Calculated properties

## CoPt5Fe2 in I4/mmm
LDA+SOC results
DOS within ~0.2 eV of E$_F$: 0.993 states/eV per atom
maximum spin magnetic moment on a single atom: 2.961 Bohr magnetons
maximum absolute site-resolved orbital moment m$_{orb}$: 0.086 Bohr magnetons

## LaSc$_3$S$_4$ in No. 221
r²SCAN results
DOS within ~0.2 eV of E$_F$: 0.576 states/eV per atom